[r²SCAN with semicore states] InGaZnO4 (amorphous, quench rate = 3 K/ps), O atom (bonded to 3 In and 1 Ga at 1.89 to 2.31 Å), melt-quench model no. 5, without defects (remark: such values missed their lab check; a learned potential made the glass): NQCC C_Q for ¹⁷O = 2.95 MHz
[r²SCAN] amorphous-phase Ga2O3, O atom (bonded to 3 Ga; 2.82 Å from the defect) at interstitial H (charge +1; as a hydroxyl; nearest metals Ga at 2.4 Å, Ga at 2.5 Å, Ga at 2.5 Å, Ga at 2.7 Å and Ga at 2.8 Å) (remark: such values missed their lab check; a learned potential made the glass): NQCC C_Q for ¹⁷O = 6.75 MHz, EFG asymmetry parameter η = 0.12
[LAK on r²SCAN geometries] amorphous InGaZnO_x (In/Ga/Zn molar ratio 2/2/1), O atom (bonded to 2 In and 2 Ga; 3.46 Å from the defect) at interstitial H (charge -1; as a hydroxyl; nearest metals Zn at 2.2 Å, In at 2.5 Å, In at 2.6 Å, Ga at 2.7 Å and Zn at 2.7 Å) (remark: such values missed their lab check; a learned potential made the glass; metals trap two of the electrons, and in HSE06 such forms are almost never as stable as charge +1; includes a lasting rearrangement of the glass): NQCC C_Q for ¹⁷O = 2.86 MHz
[LAK on r²SCAN geometries] amorphous In-Ga-Zn oxide (In:Ga:Zn = 2:1:1), O atom (bonded to 3 In; 1.61 Å from the defect) at interstitial H (charge -1; as a hydroxyl; nearest metals In at 2.8 Å, In at 2.8 Å, In at 2.9 Å, In at 3.0 Å and In at 3.1 Å) (remark: such values missed their lab check; a learned potential made the glass; it may ionize in a larger cell; metals trap two of the electrons, and in HSE06 such forms are almost never as stable as charge +1; includes a lasting rearrangement of the glass; the sign means little, as η is near 1): NQCC C_Q for ¹⁷O = -2.51 MHz
[LAK on r²SCAN geometries] amorphous InGaZnO_x (In/Ga/Zn molar ratio 4/1/1), O atom (bonded to 1 In and 2 Ga; 3.27 Å from the defect) at an O vacancy (charge 0; the missing O was bonded to 1 In, 1 Ga and 2 Zn; nearest metals Ga at 1.6 Å, In at 1.7 Å, Zn at 2.4 Å, Zn at 2.5 Å and Zn at 3.5 Å) (remark: such values missed their lab check; a learned potential made the glass): NQCC C_Q for ¹⁷O = 4.83 MHz
[LAK on r²SCAN geometries] In-Zn-O in the amorphous phase (In:Zn at. ratio 1:1), O atom (bonded to 2 In and 2 Zn at 1.95 to 2.17 Å), melt-quench model no. 2, without defects (remark: such values missed their lab check; a learned potential made the glass): NQCC C_Q for ¹⁷O = 1.73 MHz
[HSE06 on r²SCAN geometries] In-Zn-O in the amorphous phase (In:Zn at. ratio 5:1), O atom (bonded to 3 In and 1 Zn at 2.00 to 2.29 Å), melt-quench model no. 1, without defects (remark: such values missed their lab check; a learned potential made the glass): NQCC C_Q for ¹⁷O = -2.43 MHz
[r²SCAN with semicore states] amorphous In-Ga-Zn oxide (In:Ga:Zn = 3:1:2), O atom (bonded to 3 In and 1 Zn at 2.09 to 2.18 Å), defect-free, quenched sample 7 (remark: such values missed their lab check; a learned potential made the glass; the sign means little, as η is near 1): NQCC C_Q for ¹⁷O = -1.62 MHz